First-principles data

Crystal	Functional	Remark	Workfunction [eV]
O/Co(0001) at 0.25 ML coverage	r2SCAN+rVV10	the added element's arrangement is assumed	5.63